Computed values

## HfO2(-111) (monoclinic, hydroxylated, 2.3 terminal OH nm⁻² + 2.3 bridging OH nm⁻²), surface Hf atom (bonded to 7 O, and to O of the adsorbate; 1.8 Å below the adsorbate-free surface's top heavy atom) beside adsorbed atomic O, adsorption density 0.76 nm⁻²
HSE06 ΔSCF on r2SCAN+rVV10 geometries results
remark: its lab check passed, but had no case like this; its calibration, in a metal, may not carry over; less sure for a transition metal in a compound
hafnium 4f7/2 ionisation energy referred to the adsorbate-free surface's vacuum level after calibration against a single measured line: 21.47 eV